Computed values

When KAuSn3 (I4mm) is calculated with r²SCAN, the principal EFG component Vzz at the Au site is -8.66 ×10²¹ V/m² and the EFG asymmetry parameter η at the Au site is 0.00.

We ran r²SCAN on AuCuPdMg (#47) and found that its principal EFG component Vzz at the Au site is 16.4 ×10²¹ V/m², its EFG asymmetry parameter η at the Au site is 0.76, its Au NQCC (absolute value) is 217 MHz and its highest nuclear quadrupole resonance frequency of gold is 118 MHz.

When Y3Os4Ge13 (Pm-3n) is calculated with r²SCAN, the principal EFG component Vzz at the Os site is 3.97 ×10²¹ V/m², the EFG asymmetry parameter η at the Os site is 0.00, the Os NQCC (absolute value) is 82.5 MHz and the highest nuclear quadrupole resonance frequency of osmium is 41.2 MHz.

When C6H13HgNO2Se (#4) is calculated with r2SCAN+rVV10, the principal EFG component Vzz at the Hg site is -81.3 ×10²¹ V/m² and the EFG asymmetry parameter η at the Hg site is 0.04.

When IrRhInO6 (#163) is calculated with r²SCAN, the principal EFG component Vzz at the Ir site is 8.40 ×10²¹ V/m², the EFG asymmetry parameter η at the Ir site is 0.00, the Ir NQCC (absolute value) is 166 MHz and the highest nuclear quadrupole resonance frequency of iridium is 82.8 MHz.

We ran r2SCAN+rVV10 on PaHg2AgI6 (#164) and found that its principal EFG component Vzz at the Hg site is 1.32 ×10²¹ V/m², its EFG asymmetry parameter η at the Hg site is 0.00, its Hg NQCC (absolute value) is 12.4 MHz and its highest nuclear quadrupole resonance frequency of mercury is 6.20 MHz.

We ran r²SCAN on GaZnPt2 (#123) and found that its principal EFG component Vzz at the Pt site is 14.8 ×10²¹ V/m² and its EFG asymmetry parameter η at the Pt site is 0.50.

When AuVNb (#42) is calculated with r²SCAN, the principal EFG component Vzz at the Au site is -14.8 ×10²¹ V/m², the EFG asymmetry parameter η at the Au site is 0.85, the Au NQCC (absolute value) is 196 MHz and the highest nuclear quadrupole resonance frequency of gold is 109 MHz.

When AlPtSc2 (#25) is calculated with r²SCAN, the principal EFG component Vzz at the Pt site is 19.4 ×10²¹ V/m² and the EFG asymmetry parameter η at the Pt site is 0.48.

We ran r²SCAN on Ga4Ir2La3 (#12) and found that its principal EFG component Vzz at the Ir site is 11.6 ×10²¹ V/m², its EFG asymmetry parameter η at the Ir site is 0.38, its Ir NQCC (absolute value) is 229 MHz and its highest nuclear quadrupole resonance frequency of iridium is 117 MHz.

We ran r²SCAN on Cu2Au4Zn (I4/mmm) and found that its principal EFG component Vzz at the Au site is 17.4 ×10²¹ V/m² and its EFG asymmetry parameter η at the Au site is 0.50.

When Zn3Cu3Ir2 (#47) is calculated with r²SCAN, the principal EFG component Vzz at the Ir site is 3.41 ×10²¹ V/m², the EFG asymmetry parameter η at the Ir site is 0.32, the Ir NQCC (absolute value) is 67.3 MHz and the highest nuclear quadrupole resonance frequency of iridium is 34.2 MHz.

When PtRhZr2 (#38) is calculated with r²SCAN, the principal EFG component Vzz at the Pt site is 24.2 ×10²¹ V/m² and the EFG asymmetry parameter η at the Pt site is 0.00.

When GaPt3Na2 (#166) is calculated with r²SCAN, the principal EFG component Vzz at the Pt site is -26.3 ×10²¹ V/m² and the EFG asymmetry parameter η at the Pt site is 0.28.

We ran r2SCAN+U on IrNiCu2O6 (#1) and found that its principal EFG component Vzz at the Ir site is 5.57 ×10²¹ V/m² and its EFG asymmetry parameter η at the Ir site is 0.81.

When Y3AuSe2 (Immm) is calculated with r2SCAN+rVV10, the principal EFG component Vzz at the Au site is 25.8 ×10²¹ V/m², the EFG asymmetry parameter η at the Au site is 0.58, the Au NQCC (absolute value) is 342 MHz and the highest nuclear quadrupole resonance frequency of gold is 180 MHz.

When OsEu6O12 (#148) is calculated with r²SCAN, the principal EFG component Vzz at the Os site is -4.34 ×10²¹ V/m², the EFG asymmetry parameter η at the Os site is 0.00, the Os NQCC (absolute value) is 90.2 MHz and the highest nuclear quadrupole resonance frequency of osmium is 45.1 MHz.

When Zn5Ir2Sr5 (#12) is calculated with r²SCAN, the principal EFG component Vzz at the Ir site is 13.7 ×10²¹ V/m², the EFG asymmetry parameter η at the Ir site is 0.18, the Ir NQCC (absolute value) is 269 MHz and the highest nuclear quadrupole resonance frequency of iridium is 135 MHz.

When Ga4Ir3RuY2 (#115) is calculated with r²SCAN, the principal EFG component Vzz at the Y site is -0.22 ×10²¹ V/m².

We ran r²SCAN on HgNa2RbF8 (#2) and found that its principal EFG component Vzz at the Hg site is 4.73 ×10²¹ V/m², its EFG asymmetry parameter η at the Hg site is 0.37, its Hg NQCC (absolute value) is 44.2 MHz and its highest nuclear quadrupole resonance frequency of mercury is 22.6 MHz.

We ran r²SCAN on Ir2CrTa (#139) and found that its principal EFG component Vzz at the Ir site is 3.44 ×10²¹ V/m², its EFG asymmetry parameter η at the Ir site is 0.21, its Ir NQCC (absolute value) is 67.8 MHz and its highest nuclear quadrupole resonance frequency of iridium is 34.2 MHz.

When Bi2PtCa6 (#189) is calculated with r2SCAN+rVV10, the principal EFG component Vzz at the Pt site is 18.1 ×10²¹ V/m² and the EFG asymmetry parameter η at the Pt site is 0.00.

We ran r²SCAN on IrV2C (#160) and found that its principal EFG component Vzz at the Ir site is -15.5 ×10²¹ V/m², its EFG asymmetry parameter η at the Ir site is 0.00, its Ir NQCC (absolute value) is 306 MHz and its highest nuclear quadrupole resonance frequency of iridium is 153 MHz.

We ran r²SCAN on Ir2FeY2 (#71) and found that its principal EFG component Vzz at the Ir site is -32.7 ×10²¹ V/m² and its EFG asymmetry parameter η at the Ir site is 0.48.

When AuYTe2 (#46) is calculated with r2SCAN+rVV10, the principal EFG component Vzz at the Au site is 20.4 ×10²¹ V/m², the EFG asymmetry parameter η at the Au site is 0.89, the Au NQCC (absolute value) is 270 MHz and the highest nuclear quadrupole resonance frequency of gold is 152 MHz.

We ran r²SCAN on IrAcNa2O6 (#14) and found that its principal EFG component Vzz at the Ir site is 13.1 ×10²¹ V/m², its EFG asymmetry parameter η at the Ir site is 0.78, its Ir NQCC (absolute value) is 258 MHz and its highest nuclear quadrupole resonance frequency of iridium is 141 MHz.

We ran r²SCAN on AuRu5Sc6 (#71) and found that its principal EFG component Vzz at the Au site is 5.14 ×10²¹ V/m², its EFG asymmetry parameter η at the Au site is 0.25, its Au NQCC (absolute value) is 68.0 MHz and its highest nuclear quadrupole resonance frequency of gold is 34.3 MHz.

We ran r2SCAN+rVV10 on OsTb4Cl4 (#15) and found that its principal EFG component Vzz at the Os site is 16.4 ×10²¹ V/m², its EFG asymmetry parameter η at the Os site is 0.10, its Os NQCC (absolute value) is 341 MHz and its highest nuclear quadrupole resonance frequency of osmium is 171 MHz.

We ran r2SCAN+rVV10 on HfHg2Cl5 (#2) and found that its principal EFG component Vzz at the Hg site is -27.4 ×10²¹ V/m², its EFG asymmetry parameter η at the Hg site is 0.41, its Hg NQCC (absolute value) is 256 MHz, its highest nuclear quadrupole resonance frequency of mercury is 132 MHz and its principal EFG component Vzz at the Hf site is 34.4 ×10²¹ V/m².

When RbAu(N3)4 (C2/c) is calculated with r²SCAN, the principal EFG component Vzz at the Au site is 18.6 ×10²¹ V/m² and the EFG asymmetry parameter η at the Au site is 0.06.

We ran r²SCAN on Y2RhIr4Ge3 (P-4m2) and found that its principal EFG component Vzz at the Rh site is 0.87 ×10²¹ V/m².

We ran r²SCAN on AuTiHf2 (#123) and found that its principal EFG component Vzz at the Au site is -19.0 ×10²¹ V/m², its EFG asymmetry parameter η at the Au site is 0.00, its Au NQCC (absolute value) is 251 MHz and its highest nuclear quadrupole resonance frequency of gold is 125 MHz.